Simulation summary

formula & system & method & remark & wavenumber of the soft transverse optical phonon polarised along a [cm^-1] & frequency of the soft mode polarized along b [cm^-1] & ω$_{soft}$ (E ∥ c) [cm^-1] & soft-mode fraction of the ionic dielectric tensor component ε$_{ion}$,aa & relative weight of the soft mode in the phonon part of the permittivity (E ∥ b) & proportion of the ionic dielectric response along c arising from the soft phonon \\
\hline
rutile cell of 12 TiO$_{2}$ formula units with 2 Ti replaced with Y and 1 O atom removed & lowest arrangement found, stress-free, space group P1, the ideal rutile cell's axes a ≤ b & DFT-LDA & the same calculation in r2SCAN+rVV10 missed its lab check; the rutile cell can't hold a distortion that may lower it; functionals disagree on whether it's polar; the soft mode is very sensitive to the pseudopotentials; the cell is polar, so this may be a frozen ferroelectric's response; undoped rutile TiO2 comes out much too soft & 35 & 35 & 65 & 0.16 & 0.35 & 0.20 \\